Ca3Ga4O9 (Cmm2); r2SCAN meta-GGA; isochoric specific heat capacity (298 K) 0.565 J g⁻¹ K⁻¹
CuPN₂ (I-42d); r2SCAN meta-GGA; isochoric specific heat capacity (298 K) 0.519 J g⁻¹ K⁻¹
orthorhombic GeS₂ (Fdd2); r2SCAN+rVV10; isochoric specific heat capacity (298 K) 0.478 J g⁻¹ K⁻¹
Ba₃SrMg₄F₁₆ (Cm); r2SCAN meta-GGA; isochoric specific heat capacity (298 K) 0.573 J g⁻¹ K⁻¹